pristine Cu(111), reaction [CH2S]H* + RuO4 → [CH2S]ORuO2(OH)* at a full inhibitor layer of methanethiol (bound by MeSH → CH3S* + ½ H2; 6.1 per nm²), 1.48 nm² supercell by r2SCAN+rVV10 (remark: not checked against measurements) -> energy of the transition state with respect to the separated reactants 0.04 eV, reaction energy from the separated reactants to the adsorbed products -1.58 eV